DFT results

Calculations on AsPRu₃ [No. 156] (1 + 1 superlattice) with DFT (LDA) yield an atomic volume of 14.0 Å³/atom.